Calculations on Al2YZn (Cmcm, orthorhombic) with r2SCAN meta-GGA yield a bare plasma frequency ωpl of 4.01 eV, a √⟨v_F²⟩ of 4.53 ×10⁵ m/s, a ρ0λ product of 15.1 ×10⁻¹⁶ Ω m², a smallest intraband plasma frequency of 3.86 eV, a largest principal value of ωp of 4.26 eV and a resistivity–mean free path product along the best axis of 14.0 ×10⁻¹⁶ Ω m².